Computed values

When cubic K(110)/cubic PtIn₂(110) is calculated with r²SCAN+rVV10, the work per unit area to separate the interface into two free surfaces is 1.01 J m-2, the minimum interfacial distance is 3.09 Å and the interfacial contact potential is -2.00 eV.